Computed values

Formula  Symmetry  Functional  ΔE_f [eV/atom]
Cr2HfS4  #12  DFT (r2SCAN)  -1.22
Pd2Au5In4  #10  DFT (r2SCAN)  -0.27
La3Cu3Au2  #63  DFT (r2SCAN)  -0.48
C8H4BrNO3  #33  r2SCAN+rVV10  -0.35